Simulation summary

* orthorhombic Ti2TaAl3 (space group Pmmm, no. 47), +3% biaxial strain in the (100) plane: EAM (force field) (remark: doubtful: it relaxed to a cell whose proportions differ from the given one's by over 8%) volume 18 Å³ per atom
* rhombohedral Y2ScInN4 (space group R3m, no. 160), -2.4% biaxial strain in the (0001) plane: DFT-PBE calculated smallest direct gap 1.317 eV
* beta-Si3N4 (space group P63/m, no. 176), at 8 GPa: DFT-PBE change in volume -3.159 %
* orthorhombic Ga3AlAsP2Sb (space group Amm2, no. 38): PET-OMat-S (machine-learned potential) shear modulus (Hill average) 38.80 GPa, Young's modulus (Hill average) 96.45 GPa, highest zone-centre vibration of the computed cell 396.9 cm⁻¹, energy relative to the Pmm2 order -10.10 meV/atom